Q: What does r²SCAN give for hexagonal Bi2MoSc6 in P-62m, no. 189 (remark: metallic, and in good metals electrons carry most of the heat)?
A: The K/G is 1.60, the longitudinal sound velocity vL is 4.59 km/s, the transverse acoustic velocity is 2.68 km/s, the average sound speed v_avg is 2.97 km/s, the θD is 308 K and the lower limit of lattice thermal conductivity is 0.67 W/(m K).

Task: estimate the r2SCAN+rVV10 result for cubic Bi12Ir4Ca in Im-3, no. 204 (remark: metallic, and in good metals electrons carry most of the heat).
Answer: K/G 2.19, longitudinal sound velocity vL 3.44 km/s, transverse acoustic velocity 1.83 km/s, average sound speed v_avg 2.05 km/s, θD 203 K and lower limit of lattice thermal conductivity 0.44 W/(m K)

Task: estimate the r²SCAN result for orthorhombic PdIrLa2Si4 in Amm2, no. 38 (remark: metallic, and in good metals electrons carry most of the heat).
Answer: K/G 2.14, longitudinal sound velocity vL 5.17 km/s, transverse acoustic velocity 2.77 km/s, average sound speed v_avg 3.09 km/s, θD 342 K and lower limit of lattice thermal conductivity 0.82 W/(m K)

Q: What does r2SCAN+rVV10 give for triclinic C14H22Cl4N4 in P-1, no. 2?
A: The K/G is 3.04, the longitudinal sound velocity vL is 4.01 km/s, the transverse acoustic velocity is 1.92 km/s, the average sound speed v_avg is 2.16 km/s, the θD is 298 K and the lower limit of lattice thermal conductivity is 0.94 W/(m K).

Task: estimate the r2SCAN+rVV10 result for monoclinic C8H4N2O2 in P21/c, no. 14.
Answer: K/G 2.01, longitudinal sound velocity vL 4.05 km/s, transverse acoustic velocity 2.22 km/s, average sound speed v_avg 2.47 km/s, θD 344 K and lower limit of lattice thermal conductivity 1.0 W/(m K)

Task: estimate the r²SCAN result for orthorhombic CoSeS in Pmn21, no. 31 (remark: metallic, and in good metals electrons carry most of the heat).
Answer: K/G 1.93, longitudinal sound velocity vL 5.57 km/s, transverse acoustic velocity 3.08 km/s, average sound speed v_avg 3.43 km/s, θD 407 K and lower limit of lattice thermal conductivity 1.0 W/(m K)

Q: What does r²SCAN give for tetragonal IrRh6Cr in P4/mmm, no. 123 (remark: metallic, and in good metals electrons carry most of the heat)?
A: The K/G is 1.64, the longitudinal sound velocity vL is 6.10 km/s, the transverse acoustic velocity is 3.54 km/s, the average sound speed v_avg is 3.93 km/s, the θD is 488 K and the lower limit of lattice thermal conductivity is 1.3 W/(m K).

Task: estimate the r²SCAN result for TiMnRuAl in F-43m (remark: metallic, and in good metals electrons carry most of the heat).
Answer: K/G 2.18, longitudinal sound velocity vL 5.63 km/s, transverse acoustic velocity 3.00 km/s, average sound speed v_avg 3.35 km/s, θD 414 K and lower limit of lattice thermal conductivity 1.1 W/(m K)

Task: estimate the r2SCAN+rVV10 result for cubic La2CaSe4 in Fd-3m, no. 227.
Answer: K/G 4.44, longitudinal sound velocity vL 3.71 km/s, transverse acoustic velocity 1.54 km/s, average sound speed v_avg 1.75 km/s, θD 161 K and lower limit of lattice thermal conductivity 0.36 W/(m K)

Task: estimate the r²SCAN result for orthorhombic ZnNi12B5 in Immm, no. 71 (remark: metallic, and in good metals electrons carry most of the heat).
Answer: K/G 2.29, longitudinal sound velocity vL 6.69 km/s, transverse acoustic velocity 3.51 km/s, average sound speed v_avg 3.93 km/s, θD 560 K and lower limit of lattice thermal conductivity 1.7 W/(m K)

Task: estimate the r²SCAN result for Sr2Cu3 in Cmcm (remark: metallic, and in good metals electrons carry most of the heat).
Answer: K/G 1.81, longitudinal sound velocity vL 3.43 km/s, transverse acoustic velocity 1.93 km/s, average sound speed v_avg 2.15 km/s, θD 220 K and lower limit of lattice thermal conductivity 0.48 W/(m K)

Q: What does r²SCAN give for triclinic zinc metavanadate in P-1, no. 2?
A: The K/G is 1.91, the longitudinal sound velocity vL is 6.13 km/s, the transverse acoustic velocity is 3.40 km/s, the average sound speed v_avg is 3.79 km/s, the θD is 506 K and the lower limit of lattice thermal conductivity is 1.4 W/(m K).